Task: estimate the GGA-PBEsol result for LaNiGe2 [Cmcm].
Answer: ΔH_f -0.83 eV/atom

Task: estimate the r²SCAN result for Na2SrSeS [P3m1] (1 + 1 superlattice).
Answer: cell volume per atom 26.1 Å3/atom

Task: estimate the PET-OMat-S (machine-learned potential) result for MoWGe4 [Cmmm] (1 + 1 superlattice).
Answer: cell volume per atom 15.4 Å3/atom

Task: estimate the PBEsol+DMFT result for LaPrFe2Ge6 [Pmn21] (2 + 2 superlattice).
Answer: largest persistent d-electron local moment in the paramagnet 0.218 Bohr magnetons, largest instantaneous d-electron local moment 1.697 Bohr magnetons and quasiparticle mass enhancement factor m*/m_b 1.238